Ba3SiO in Cmcm was studied in r2SCAN+rVV10, where its modulus of rigidity equals 16 GPa and its Young modulus equals 41 GPa. NaBa₄Y₃H₆O₆ in P2₁/c, monoclinic was studied in an estimate of Ce³⁺'s light (r2SCAN+U ΔSCF and a learned potential's force constants, scaled to measurement), where its estimated Ce³⁺ 5d→4f emission energy equals 1.01 eV. Mn₁₂BP₂₃ in P1, triclinic was studied in r²SCAN, where its bulk modulus B equals 120 GPa. Within r²SCAN, MgTaAs₂ (10-10) in P6₃/mmc, hexagonal is found to have a surface energy σ of 1.10 J/m². mercury titanate (HgTiO₃) in C2/m, monoclinic was studied in r²SCAN, where its volume per atom equals 13.8 Å³ per atom. Within r2SCAN, against HSE06's band edges, a H interstitial defect (Hᵢ) in palmierite-type barium orthovanadate is found to have a donor energy level below the bottom of the conduction band of 1.30 eV, an acceptor ionisation energy (EA − EV) of 4.49 eV, a trap depth of the deepest defect level, relative to the nearest band edge of 1.30 eV and a defect formation energy of the +1 hydrogen interstitial at the valence band edge with respect to gaseous H₂ of -2.27 eV. Within r²SCAN, Gd₃ScO₆ in Cmc2₁, orthorhombic is found to have a volume per atom of 14.1 Å³ per atom. Within HSE, magnesium dichromate (MgCr₂O₇) in R-3m, rhombohedral is found to have a theoretical energy gap of 3.62 eV.